H interstitial near the interface between HfO2 and Ga-terminated GaAs(001) (5.4 Å into the GaAs from interface 2, the lower cation-terminated (001) face of GaAs against HfO2, bonded to 1 As + 1 Ga at charge +1, bonded to 1 Ga at charge -1) was studied in r2SCAN (remark: one site in one model; one charge is only metastable; the same calculation in HSE06 missed its lab check), where its defect transition level (+1/0) above E_V of GaAs equals 0.90 eV.
Within TASK, an As vacancy near the interface of Al2O3 on As-terminated GaAs(001) (6.5 Å into the GaAs from interface 1, the upper As-terminated (001) face of GaAs against Al2O3, at a site bonded to 4 Ga) (remark: one site in one model; a metastable level in HSE06; the same calculation in HSE06 missed its lab check) is found to have a defect transition level (+1/0) above E_V of GaAs of 0.62 eV.